| Crystal | System | Theory | Remark | Result |
|---|---|---|---|---|
| thermal ALD of HfSi on Si-terminated HfSi(210) (axes b < c < a) from Hf(N(CH3)2)3Cp, then SiH3Cl | doses: 10 Pa for 2 s then 100 Pa for 10 s, with 5 s purges | a mean-field microkinetic model on optB88-vdW//rev-vdW-DF2 (worse than guessing on published processes) | this model missed its lab check; the model has no sink for the precursor's carbon, so any that stays limits growth; no growth of HfSi, with solid SiC favoured; that may be false, as this functional puts deposition too far uphill | net Hf loading per cycle at T = 400 °C 0.00 atoms/nm²; net Si loading per cycle at T = 400 °C 0.00 atoms/nm² |
| thermal ALD of HfN on Hf/N-terminated HfN(100) using HfBr₄ and then (CH₃)₂NNH₂ | doses: 10 Pa for 2 s then 100 Pa for 10 s, with 5 s purges | a mean-field microkinetic model on RPBE//rev-vdW-DF2 (worse than guessing on published processes) | this model missed its lab check; the model lacks some of a nitride's states, so a lack of growth may be false; no growth of HfN; that may be false, as this functional puts deposition too far uphill | net Hf loading per cycle at T = 400 °C 0.015 atoms/nm²; net N loading per cycle at T = 400 °C 0.020 atoms/nm² |